HSE06 on r2SCAN geometries gives an O atom (bonded to 2 In and 1 Ga; 2.98 Å from the defect) at an O vacancy (charge +2; the missing O was bonded to 1 In and 2 Ga; nearest metals Ga at 2.1 Å, In at 2.3 Å, Ga at 2.4 Å, Ga at 3.0 Å and In at 3.5 Å) in amorphous In-Ga oxide (In:Ga = 1:1) (remark: such values missed their lab check; a learned potential made the glass) a ¹⁷O quadrupolar coupling constant C_Q of 5.78 MHz.